Compound; Space group; Functional; Density [g/cm³]; Mean distance to the nearest neighbour [Å]; Lattice constant a [Å]; Mean distance from Co to its 8 nearest neighbours [Å]; Mean distance from Ir to its 8 nearest neighbours [Å]
Mn4Rh4Co3IrSi4; P-43m; DFT (r2SCAN); 9.268; 2.504; 5.842; 2.515; 2.574